Crystal & Space group & Case & Theory & Remark & Result \\
\hline
bulk NiCl2 & R-3m & etch reaction NiCl2(s) + 2 NH3(g) → Ni(NH2)2(g) + 2 HCl(g) & ωB97M-V//r²SCAN+rVV10 & only r2SCAN+rVV10 has a lab check's verdict; another spin state is close in energy & overall reaction energy per removed atom 4.75 eV \\
4H-silicon carbide & P63mc & interstitial Al, 4H polytype, charge +1 & r2SCAN & - & nearest-neighbor Al–Si distance (2 Si atoms) 2.36 angstrom; harmonic aluminum–silicon stretch constant for the 2 closest silicon atoms 9.5 eV/Å²; 3rd to 4th shortest Al–Si interatomic distance 2.41 angstrom; Al–Si bond-stretching force constant k (3rd–4th closest Si atoms) 8.0 eV/Å²; separation between aluminum and its 5th closest neighboring silicon atom 2.49 angstrom; Al–Si stretching force constant for the 5th nearest Si atom 5.4 eV/Å² \\
amorphous In-Ga oxide (In:Ga = 3:1) & - & O atom (bonded to 3 In and 1 Ga at 2.03 to 2.40 Å), defect-free, quenched sample 5 & LAK on r²SCAN geometries & such values missed their lab check; a learned potential made the glass & ¹⁷O quadrupole coupling constant (C_Q) -2.73 MHz \\
indium gallium oxide (amorphous, 1 In per 5 Ga) & - & Ga atom (neighbours O at 1.83, 1.86 and 1.87 Å; H at 1.58 Å; nearest metal Ga at 2.93 Å; 1.58 Å from the defect) at an O vacancy holding two H (charge 0; as two H on metals; the missing O was bonded to 3 Ga; nearest metals Ga at 1.9 Å, Ga at 2.0 Å, Ga at 2.1 Å, Ga at 3.7 Å and Ga at 3.9 Å) & r²SCAN ΔSCF & not checked against measurements; a learned potential made the glass & ΔEB(Ga 2p) with respect to the pristine-film Ga average 0.19 eV \\
reaction SiH3Cl* → SiH2Cl* + H* on Ni-terminated δ-Ni2Si(100) (axes b < a < c) precovered with 5.7 CO per nm² & - & 1.05 nm² cell & optB88-vdW//rev-vdW-DF2 & the same calculation in rev-vdW-DF2 missed its lab check on clean surfaces' barriers; the layer rearranges into a higher form than its reference, and a lower one may exist & ETS − E(separately adsorbed products) 0.04 eV; Ea,app (from the gas-phase reactant) -1.28 eV; ΔETS relative to the clean surface (gas-phase reference for both) 0.37 eV \\
fluorinated monoclinic HfO2(-111), with 18.3 F per nm² & - & reaction Hf* + 4 F* + 4 Ga(NMe2)3(g) → Hf vacancy + Hf(NMe2)4(g) + 4 GaF(NMe2)2(g) at a top Hf atom (originally bonded to 6 F; already out on the surface, 6.3 Å from its lattice site), in a rebuilt form of the surface, 1.31 nm² cell & ωB97M-V//r²SCAN+rVV10 & r2SCAN+rVV10 missed its lab check on which materials etch; the surface has many rebuilt forms, and lower ones may exist; the surface is metastable, as it has a lower form & overall reaction energy per removed atom 4.52 eV \\
amorphous multicomponent oxide with In, Ga and Zn cations in a mole ratio of 2:1:3 & - & O atom (bonded to 2 Ga and 1 Zn; 3.23 Å from the defect) at an O vacancy (charge +2; the missing O was bonded to 2 In and 2 Zn; nearest metals Zn at 2.1 Å, In at 2.3 Å, In at 2.3 Å, Zn at 2.4 Å and Zn at 3.5 Å) & HSE06 on r²SCAN geometries & such values missed their lab check; a learned potential made the glass; the sign means little, as η is near 1 & ¹⁷O quadrupole coupling constant (C_Q) -4.50 MHz \\
clean AlN(10-10) & - & reaction N2H4(g) → NH2* + NH2* (dissociative adsorption; NH2 goes to the Al atom and NH2 to the N atom) at two bonded surface atoms (bare Al and bare N), 1.23 nm² cell & r²SCAN+rVV10 & not checked against measurements & E_ads before reaction (negative = bound) -2.71 eV; energy change from the separated reactants to the product, at the best site located -3.23 eV \\